Simulation summary

Compound & System & Functional & Remark & Thermochemical threshold at 0 K [eV] \\
\hline
gas-phase ion-pair formation e⁻ + SeH(NEt2) → SeH⁻ + NEt2⁺ (rearranged) + e⁻ & - & r2SCAN-D4//ωB97X-D3(BJ) & not checked against measurements & 4.93 \\
polar dissociation channel e⁻ + TiCl4(THF)(g) → TiCl3(THF)⁺(g) + Cl⁻(g) + e⁻ & thf: tetrahydrofuran & PBE0-D3(BJ)//ωB97X-D3(BJ) & not checked against measurements & 6.51 \\
dissociative electron attachment to gas-phase TiF4(PH3) yielding F⁻ and TiF3(PH3) & - & CCSD(T)//ωB97X-D3(BJ) & not checked against measurements; some of this molecule's thresholds have a large triples correction & 2.21 \\
the gas-phase dissociative ionization e⁻ + ScH(NEtMe)2 → ScH(NEtMe) + NEtMe⁺ (rearranged) + 2 e⁻ & - & PBE0-D3(BJ)//ωB97X-D3(BJ) & not checked against measurements & 8.94 \\
gas-phase dissociative electron attachment e⁻ + Sc(NMe2)2(OH) → Sc(NMe2)2⁻ + OH & - & r2SCAN-D4//ωB97X-D3(BJ) & not checked against measurements & 4.97 \\
gas-phase dissociative electron attachment e⁻ + Pt(CO)3(CNMe) → Pt(CO)2(CNMe)⁻ + CO & CNMe: methyl isocyanide & ωB97M-V//ωB97X-D3(BJ) & not checked against measurements & -0.06 \\
gas-phase dissociative electron attachment e⁻ + P(NH2)(NHtBu)2 → P(NH2)(NHtBu)⁻ + NHtBu & - & ωB97M-V//ωB97X-D3(BJ) & not checked against measurements & 2.79 \\
GeH3⁻-forming DEA pathway of gaseous GeH3(hmds), e⁻ + GeH3(hmds) → GeH3⁻ + hmds & hmds: bis(trimethylsilyl)amido & B2GP-PLYP-D3(BJ)//ωB97X-D3(BJ) & not checked against measurements & 2.41 \\
gas-phase ion-pair formation e⁻ + SnMe3(NiPr2) → SnMe3⁻ + NiPr2⁺ (rearranged) + e⁻ & - & r2SCAN-D4//ωB97X-D3(BJ) & not checked against measurements & 5.57 \\
gas-phase dissociative ionization e⁻ + Mo(CO)5(thf) → Mo(CO)4(thf) + CO⁺ + 2 e⁻ & thf: tetrahydrofuran & r2SCAN-D4//ωB97X-D3(BJ) & not checked against measurements & 15.41 \\
gas-phase dissociative ionization e⁻ + As(NH2)(OtBu)2 → As(NH2)(OtBu) + OtBu⁺ (rearranged) + 2 e⁻ & - & PBE0-D3(BJ)//ωB97X-D3(BJ) & not checked against measurements & 9.01 \\
gas-phase ion-pair formation e⁻ + Co(CO)2(NO)(py) → Co(CO)2(py)⁺ + NO⁻ + e⁻ & py: pyridine & B2GP-PLYP-D3(BJ)//ωB97X-D3(BJ) & not checked against measurements & 7.15 \\
gas-phase dissociative ionization e⁻ + NbCl5(PMe3) → NbCl5 + PMe3⁺ + 2 e⁻ & - & ωB97M-V//ωB97X-D3(BJ) & not checked against measurements & 9.11 \\
the gas-phase ion-pair formation e⁻ + SbH2(NiPr2) → SbH(NiPr2)⁺ + H⁻ + e⁻ & - & PBE0-D3(BJ)//ωB97X-D3(BJ) & not checked against measurements & 8.38 \\
the gas-phase dissociative ionization e⁻ + Co(MeCp)(chd) → Co(chd) + MeCp⁺ + 2 e⁻ & chd: 1,3-cyclohexadiene & PBE0-D3(BJ)//ωB97X-D3(BJ) & not checked against measurements; the double hybrid and the other functionals disagree; a ground state's spin is unsure & 11.87 \\
the gas-phase ion-pair formation e⁻ + Pt(MeCp)Me2(NH2) → Pt(MeCp)Me2⁺ + NH2⁻ + e⁻ & - & r2SCAN-D4//ωB97X-D3(BJ) & not checked against measurements & 8.13 \\
gas-phase ion-pair formation e⁻ + MoO(NMe2) → MoO⁻ + NMe2⁺ (rearranged) + e⁻ & - & CCSD(T)//ωB97X-D3(BJ) & not checked against measurements; some of this molecule's thresholds have a large triples correction; a ground state's spin is unsure & 8.23 \\
the gas-phase dissociative ionization e⁻ + BMe2(OPh) → BMe2⁺ + OPh + 2 e⁻ & - & ωB97M-V//ωB97X-D3(BJ) & not checked against measurements & 10.97 \\
the gas-phase ion-pair formation e⁻ + Cu(acac)(py) → Cu(py)⁺ + acac⁻ + e⁻ & acac: acetylacetonato, py: pyridine & PBE0-D3(BJ)//ωB97X-D3(BJ) & not checked against measurements & 6.79 \\
gas-phase ion-pair formation e⁻ + SiH(NMe2)2 → SiH(NMe2)⁻ + NMe2⁺ (rearranged) + e⁻ & - & B2GP-PLYP-D3(BJ)//ωB97X-D3(BJ) & not checked against measurements & 7.95 \\
gas-phase dissociative ionization e⁻ + Ni(allyl)(hfac) → Ni(hfac) + allyl⁺ + 2 e⁻ & hfac: hexafluoroacetylacetonato & B2GP-PLYP-D3(BJ)//ωB97X-D3(BJ) & not checked against measurements & 10.38 \\
gas-phase dissociative ionization e⁻ + Fe(chd)(CO)3 → Fe(chd)(CO)2⁺ + CO + 2 e⁻ & chd: 1,3-cyclohexadiene & B2GP-PLYP-D3(BJ)//ωB97X-D3(BJ) & not checked against measurements; the double hybrid and the other functionals disagree & 9.62 \\
gas-phase dissociative electron attachment e⁻ + SnCl2(NHMe2) → SnCl(NHMe2) + Cl⁻ & - & CCSD(T)//ωB97X-D3(BJ) & not checked against measurements & 0.65 \\
the gas-phase ion-pair formation e⁻ + TiCl3(dmae) → TiCl2(dmae)⁺ + Cl⁻ + e⁻ & dmae: 2-dimethylaminoethoxo & ωB97M-V//ωB97X-D3(BJ) & not checked against measurements & 6.61 \\